{"compound": "hydroxyl-covered wurtzite-type ZnO(0001) bearing 5.6 bridge-bonded OH groups per square nanometer", "system": "C atom (in C2H6Al; bonded to 3 H and Al; C-Al 2.02 Å) of reacted AlMe3 (split into C2H6Al (on O) and CH3 (on Zn)), surface coverage 0.92 nm⁻²", "method": "r2SCAN ΔSCF on r2SCAN+rVV10 geometries", "remark": "its lab check passed, but had no case like this; the slab has an unscreened polarization field; the slab's own field lowers the top's lines by roughly 0.2 eV against the substrate's; other products may be lower", "BE(C 1s) relative to E_vac of the surface prior to adsorption (single-line experimental calibration) [eV]": 286.66}
{"compound": "decomposition of Si3H8* to SiH3SiH2* + SiH3* on t-MoSi2(112) with Si termination and a precoverage of 14.5 F/nm²", "system": "supercell area of 1.24 nm²", "method": "RPBE//rev-vdW-DF2", "remark": "the layer has a lower arrangement that the search missed; the surface itself rearranges; counts from the reactant's rearranged layer; may include a further rebuilding of the surface; no saddle, and the path may rise further", "maximum energy along the proposed reaction path, relative to the gas-phase reactant [eV]": 2.79}
{"compound": "HCO on PF3-precovered Rh(111) (3.0 PF3/nm²)", "system": "supercell area of 1.01 nm²", "method": "RPBE//rev-vdW-DF2", "remark": "the same calculation in rev-vdW-DF2 missed its lab check on clean surfaces", "formation energy referenced to gas-phase CH4, H2O and H2 [eV]": 1.99}
{"compound": "HfZrO4", "space_group": "Pc, no. 7", "system": "Ta–Si defect pair (Ta_Hf–Si_Hf), polar orthorhombic phase, Hf and Zr in alternate (001) planes, charge -1, atom: Ta with 7 O at 1.93 to 2.19 Å, part of the defect", "method": "PBEsol ΔSCF on r2SCAN geometries", "remark": "such values missed their lab check, which had only other elements; the frozen core may make Ta's shifts 10 to 20% too large; less sure, as charge may have moved towards the hole", "Ta 4f binding energy minus that of tantalum substituting for hafnium in charge state +1 [eV]": -1.27}
{"compound": "clean InAs(110)", "system": "recoil ejection of In from the surface, T = 0 K, cell area A = 1.57 nm², outward recoil ⊥ surface, In bound to 3 substrate As atoms, height −0.72 Å relative to the topmost atom", "method": "r²SCAN", "remark": "on a coarse k-mesh that may miss the band edges", "calculated pre-kick E_gap of the slab [eV]": 1.71}
{"compound": "[Bi(C6H6O7)(H2O)5]+ (solvent: water)", "system": "distorted dodecahedral, singlet, ligand bound by 1 alcohol OH and 2 carboxyl O, protonated at carboxyl O and coordinated alcohol O; ligand, in any protonation state: citrate", "method": "B3LYP-D4/C-PCM with no outer waters", "O-H bond distance (most positive H) [Å]": 0.978, "ZPE [kJ mol⁻¹]": 654.9, "co-ordination number of the bismuth centre": 8}
{"compound": "amorphous HfO2 surface with 6.7 OH groups per square nanometer", "system": "reaction O-H* + TiCl4 → O-TiCl3* + HCl (first ligand exchange), cell area 1.19 nm²", "method": "r2SCAN+rVV10", "remark": "one patch of a glass that a learned potential made", "reaction-induced change in the cell's outward surface dipole, with any gaseous byproduct removed, relative to the surface before the step [e Å]": -0.42}
{"compound": "gaseous Co(MeCp)(CO)", "system": "name: carbonyl(methylcyclopentadienyl)cobalt", "method": "binary-encounter-Bethe (BEB) theory on G0W0 levels//ωB97X-D3(BJ)", "remark": "not checked against measurements", "Maxwellian electron-impact ionization rate coefficient at T_e = 2 eV [m³/s]": 9.3e-16, "Maxwellian electron-impact ionization rate coefficient at T_e = 3 eV [m³/s]": 5.6e-15, "Maxwellian electron-impact ionization rate coefficient at T_e = 5 eV [m³/s]": 3.1e-14, "Maxwellian electron-impact ionization rate coefficient at T_e = 10 eV [m³/s]": 1.5e-13}
{"compound": "decomposition CH2CH* → CH2* + CH* on CuAl(001) in its η2 phase (Al/Cu-terminated, axes b < c < a)", "method": "RPBE//rev-vdW-DF2", "remark": "not checked against measurements", "reaction energy at infinite separation of the adsorbed species [eV]": 0.04}
{"compound": "wurtzite ZnO with aluminum substituted on 4.17% of cation sites and a compensating cation-vacancy concentration of 2.08% of cation sites", "system": "unstressed single-domain crystal, disorder represented by a single Zn45Al2O48 quasirandom cell", "method": "PBEsol", "remark": "not checked against measurements; the gap is narrow, which makes responses unsure", "e33 [C/m²]": 1.28, "e31 [C/m²]": -0.59, "e15 [C/m²]": -0.49, "e31,f piezoelectric coefficient of a substrate-clamped film [C/m²]": -1.23}
{"compound": "gaseous VCl3(OSiMe3)⁻", "system": "triplet, anion of: trichloro(trimethylsiloxo)vanadium", "method": "ωB97X-D3(BJ)", "largest angle subtended at V by Cl and O [°]": 111}
{"compound": "RuSi", "space_group": "Pm-3m", "system": "Hf migration by the vacancy mechanism, on Ru's site, paired with a vacancy of Ru", "method": "r²SCAN", "q_Bader(Hf) at the transition state [e]": 1.52, "local magnetic moment on Hf in the transition state [μ_B]": 0, "relaxation volume at the saddle point [Å^3]": 13.8, "minimum Hf-Si distance at the transition state [Å]": 2.67, "minimum Hf-Ru distance at the transition state [Å]": 2.73}